DFT results

When the (11-20) surface of Ag4CuIn (space group P3m1) (8.8 Å film) is calculated with DFT-r2SCAN, the mean nearest-neighbour distance is 2.682 Å, the vertical distance between the film's topmost and bottommost nuclei is 8.546 Å and the separation of the closest pair of atoms is 2.405 Å.